Task: estimate the r2SCAN+rVV10 result for the band of the umbrella of CH3 bonded to Si (3 modes per cell) at the reacting site before the step O-SiMe3* + Sn(NMe2)4 → O-Sn(NMe2)3* + SiMe3(NMe2) (earlier: SiMe3(NMe2) binds at O-H and loses NMe2 as HNMe2) on hydroxylated α-cristobalite SiO2(101) (single silanols, 4.9 OH/nm²) (1.6 nm² cell) (remark: such values missed their lab check in r2SCAN+rVV10).
Answer: intensity-weighted band center in the harmonic approximation 1272 cm-1 and harmonic frequency ω of the deuterated analog (D for H) 1013 cm-1